compound; space group; system; theory; E_surf [J/m^2]
Ti6MnRu5; Immm; (101) surface, no spin; r²SCAN; 3.10
yttrium phosphide YP₅; No. 11; (101̄) facet; r²SCAN; 0.79